Formula; Symmetry; System; Theory; Remark; Result
SiO2 film on the Si(110) substrate; -; "Si atom (bonded to 3 O at 1.62 to 1.63 Å and 1 Si at 2.55 Å; 1.3 Å from the defect's centre; 5.3 Å into the amorphous SiO2 from the other interface) at an O vacancy (charge 0; 5.5 Å into the amorphous SiO2 from the interface) in a stack"; PBEsol ΔSCF on HSE06 geometries; "atoms' shifts narrowly missed their lab check; one small model of the interface; the frozen core made Si's shifts 12% too large in test molecules; includes this model's interface dipole"; "ΔEB(Si 2p) referenced to the mean EB inside the Si without the defect 3.27 eV; silicon 2p chemical shift excluding final-state screening, referred to the average photoemission line inside the Si without the defect 1.47 eV; total minus initial-state Si 2p binding energy shift, both relative to the interior average of the defect-free Si 1.80 eV"
Ge(100)-(2×1), with one I on each dimer atom; -; etch step (*Ge)2(*GeI)GeI + H2O(g) → (*Ge)2(*GeI)Ge(OH) + HI(g) (H2O replacing I), 1.28 nm² cell; HSE06-D3(BJ)//r²SCAN+rVV10; not checked against measurements; "binding energy of the reactant to the surface (negative if bound) -0.30 eV; reaction energy ΔEr (free reactants → free products) 0.94 eV; energy of the adsorbed products relative to the separated reactants 0.52 eV; desorption energy of the gas-phase product 0.42 eV"
Al3Ru2; I4/mmm; randomly distributed Ru_Al substitutional defects, 12.0 per 100 lattice sites, or 20% of the Al sites, begun with parallel moments; GGA-PBEsol; a cell changed shape, which a film might not allow; "average magnitude of the atomic magnetic moments 0.03 μ_B; maximum absolute atomic magnetic moment 1.26 μ_B"
a shorted capacitor of tetragonal (P42/nmc) Hf0.5Zr0.5O2 (100) between Ir(110) electrodes; -; 8 cation planes thick, ordered alloy, clamped to the polar phase's lattice, pseudocubic indices, fourfold axis in the plane along the polar phase's long axis, fcc Ir strained to fit the film, abrupt single-domain model; PBEsol on r²SCAN+rVV10 geometries; not checked against measurements; "energy relative to the same capacitor with the film in the polar phase 51 meV per formula unit; ΔE_interfaces+field relative to the polar capacitor -0.09 J/m²"